Task: estimate the r²SCAN result for MgCdO₂ (#123) (remark: doubtful).
Answer: energy relative to the composition-weighted average of MgO and CdO in their Fm3̄m forms 166.9 meV/atom